{"formula": "otherwise H-covered Si(001)-2×1", "case": "band of the bend of GeH bonded to Ge and two Si (the lower in wavenumber of 2 such; one mode per cell) at the reacting site after the step H2O(g) → OH* + H* (at the two atoms of one dimer (bare Ge and bare Ge)), 2.4 nm² cell", "xc": "rev-vdW-DF2", "remark": "not checked against measurements; the product may have lower forms", "surface-normal component of the infrared intensity per cell [km/mol]": 0.7}
{"formula": "aqueous conversion of [TeF2(OH)2] (seesaw, singlet) to [TeF2(OH)2(H2O)] (square pyramidal, singlet)", "case": "balanced by liquid water", "xc": "LC-ωPBE-D3(BJ)/SMD//B3LYP-D4 with no outer waters", "remark": "not checked against measurements", "standard free energy change ΔG° at 25 °C [kJ/mol]": 12.4}